Calculations on Ni interstitial within a freestanding 2H-WSe$_2$ monolayer with HSE06 (remark: the same atoms are lower as another defect; a hybrid suits the metal reservoir poorly; not checked against measurements) yield a neutral-state formation energy with face-centred cubic nickel as the reference phase of 2.43 eV.
Calculations on Cr on Mo's site beside O on S's site in free-standing monolayer 2H-MoS2 with r2SCAN+rVV10 (remark: a lower bound, as the guest's own compounds aren't counted; not checked against measurements) yield a neutral defect formation energy under Mo-rich conditions (Cr referenced to bcc Cr, O to O$_2$ gas) of -1.55 eV and a neutral defect formation energy under S-rich conditions (Cr referenced to bcc Cr, O to O$_2$ gas) of -2.94 eV.
With HSE06, we obtain for Ag_W defect in a free-standing 2H-WS$_2$ monolayer (remark: a lower bound, as the guest's own compounds aren't counted; not checked against measurements) a formation energy of the neutral defect under W-rich conditions, with μ_Ag referenced to fcc Ag of 7.11 eV and a formation energy of the neutral defect under S-rich conditions, with μ_Ag referenced to fcc Ag of 4.36 eV.